A Si atom (bonded to 1 H at 1.51 Å, 1 O at 1.64 Å and 2 Si at 2.34 Å; bonded to the added H; 1.3 Å into the Si from the interface) at a regular Si-Si bond with added 2 H (charge 0; 1.3 Å into the Si from the interface) in a stack of nitrided SiO2 on (001) silicon was studied in HSE06 ΔSCF (remark: atoms' shifts narrowly missed their lab check; one small model of the interface; the frozen core made Si's shifts 12% too large in test molecules), where its core-level Si 2p binding-energy shift (relative to the same atom without the defect) equals 0.14 eV.

A complex of substitutional boron and substitutional tin in Si (silicon) (charge -1, atom: Si with 3 Si at 2.34 to 2.35 Å and 1 Sn at 2.56 Å, 2.6 Å from the defect) was studied in HSE06 ΔSCF on r2SCAN geometries (remark: such values missed their lab check; one k-point can split like atoms by about 0.3 eV; the frozen core may make Si's shifts 10 to 20% too large), where its core-level Si 2p binding-energy shift (relative to the perfect crystal) equals -0.49 eV.

A Si atom (bonded to 1 H at 1.70 Å and 3 C at 1.80 to 1.83 Å; bonded to the added H; 6.1 Å into the 4H-SiC from the interface at the Si face (0001) of 4H-SiC) at interstitial H (charge +1; 4.5 Å into the 4H-SiC from the interface at the Si face (0001) of 4H-SiC) in a stack of 4H-SiC/SiO2 heterostructure formed on the polar faces was studied in r2SCAN ΔSCF on HSE06 geometries (remark: atoms' shifts narrowly missed their lab check; one small model of the interface; the frozen core made Si's shifts 12% too large in test molecules), where its core-level Si 2p binding-energy shift (relative to the mean line inside the 4H-SiC without the defect) equals 1.18 eV.